According to DFT-r2SCAN, Na2ZnSi2O6 (Fdd2, No. 43) (at 600 K) has a median mean free path Λ of thermal energy carriers of 7.9 nm, a median group velocity of heat-carrying phonons of 3.0 km s⁻¹ and a median lifetime of the phonons responsible for heat conduction of 2.3 ps.

At the DFT-r2SCAN level, VO2F (Cc, No. 9) (at 300 K) shows a median mean free path Λ of thermal energy carriers of 6.3 nm, a median group velocity of heat-carrying phonons of 3.2 km s⁻¹ and a median lifetime of the phonons responsible for heat conduction of 2.0 ps.

According to DFT-r2SCAN, xenotime YbPO4 (at 300 K) has a median mean free path Λ of thermal energy carriers of 65 nm, a median group velocity of heat-carrying phonons of 3.3 km s⁻¹ and a median lifetime of the phonons responsible for heat conduction of 20 ps.

According to DFT-r2SCAN, K6CdO4 (P6_3mc, No. 186) (at 300 K) has a median mean free path Λ of thermal energy carriers of 24 nm, a median group velocity of heat-carrying phonons of 2.1 km s⁻¹ and a median lifetime of the phonons responsible for heat conduction of 8.9 ps.

According to DFT-r2SCAN, VPd3 (Pm-3m, No. 221) (at 300 K) has a median mean free path Λ of thermal energy carriers of 8.3 nm, a median group velocity of heat-carrying phonons of 2.2 km s⁻¹ and a median lifetime of the phonons responsible for heat conduction of 3.8 ps.

According to r2SCAN+U, FeIn2AlO6 (R3, No. 146) (at 600 K) has a median mean free path Λ of thermal energy carriers of 37 nm, a median group velocity of heat-carrying phonons of 3.7 km s⁻¹ and a median lifetime of the phonons responsible for heat conduction of 9.6 ps.

At the DFT-r2SCAN level, Ce3Cu3Sb4 (I-43d, No. 220) (at 600 K) shows a median mean free path Λ of thermal energy carriers of 15 nm, a median group velocity of heat-carrying phonons of 2.3 km s⁻¹ and a median lifetime of the phonons responsible for heat conduction of 5.2 ps.

At the DFT-r2SCAN level, GaAlO3 (Pna2_1, No. 33) (at 300 K) shows a median mean free path Λ of thermal energy carriers of 18 nm, a median group velocity of heat-carrying phonons of 3.9 km s⁻¹ and a median lifetime of the phonons responsible for heat conduction of 4.6 ps.

According to DFT-r2SCAN, CaF2-type PtAl2 (at 600 K) has a median mean free path Λ of thermal energy carriers of 23 nm, a median group velocity of heat-carrying phonons of 2.0 km s⁻¹ and a median lifetime of the phonons responsible for heat conduction of 11 ps.

At the DFT-r2SCAN level, AuGeS (Pmn2_1, No. 31) (at 300 K) shows a median mean free path Λ of thermal energy carriers of 19 nm, a median group velocity of heat-carrying phonons of 1.6 km s⁻¹ and a median lifetime of the phonons responsible for heat conduction of 11 ps.

At the r2SCAN+rVV10 level, ordered Cd0.5Zn0.5Te (Cm, No. 8) (at 300 K) shows a median mean free path Λ of thermal energy carriers of 78 nm, a median group velocity of heat-carrying phonons of 1.6 km s⁻¹ and a median lifetime of the phonons responsible for heat conduction of 50 ps.

According to DFT-r2SCAN, L12 NbRh3 (at 300 K) has a median mean free path Λ of thermal energy carriers of 39 nm, a median group velocity of heat-carrying phonons of 2.1 km s⁻¹ and a median lifetime of the phonons responsible for heat conduction of 20 ps.